compound; symmetry; case; theory; remark; result
RuZr₄; I4/m; -; r2SCAN; -; "ρ 7.46 g/cm^3; cohesive energy 6.08 eV/atom; DOS at EF 1.106 per eV per atom"
F₄N₂Os; C2/m; -; r2SCAN; -; calculated direct gap Eg^dir 0.45 eV
Li6SmRh; P4mm; -; PBEsol; -; f-electron excitation energy to the unoccupied bands in the Hubbard-I approximation 5.1 eV
MnO₇P₂; P6₃/m; -; r²SCAN+U; the magnetic order is undecided; "maximum on-site magnetic moment 2.58 Bohr magnetons; μ0M 0.29 T; energy by which FM order is favored over the best competing order 0.0 meV per magnetic atom"
MnTiF6; R-3; -; PBE; -; calculated direct gap Eg^dir 1.54 eV
iron(III) antimonate (FeSbO₄); I4₁/a; -; r²SCAN+U; -; formation enthalpy -1.7 eV/atom
CsMnP; P4/nmm; double counting: following, kelvin: 600; PBEsol+DMFT at 600 K, paramagnetic; -; "DMFT spectral gap in the paramagnetic state 0.6 eV; largest long-time local moment (z component, paramagnetic DMFT) 4.5 Bohr magnetons; max. local √⟨m_z²⟩ (DMFT) 4.56 Bohr magnetons"
Li2BeH4; Fd-3m; -; PBE; -; "ρ 0.86 g/cm^3; ΔE vs. competing phases 80 meV atom⁻¹; cohesive energy 2.52 eV/atom"
CrF₄InRb; Cccm; -; r²SCAN+U; -; "maximum on-site magnetic moment 2.90 Bohr magnetons; μ0M 0.00 T; energy by which FM order is favored over the best competing order -4 meV per magnetic atom"
double perovskite CrO₆SbSr₂; I4/m; -; r²SCAN+U; -; formation enthalpy -2.6 eV/atom
β-technetium trichloride; -; -; r²SCAN+rVV10; -; formation enthalpy -1.0 eV/atom
Lu2CuRuO6; P21/c; -; r2SCAN; -; "ρ 9.06 g/cm^3; ΔE vs. competing phases 42 meV atom⁻¹; cohesive energy 6.00 eV/atom"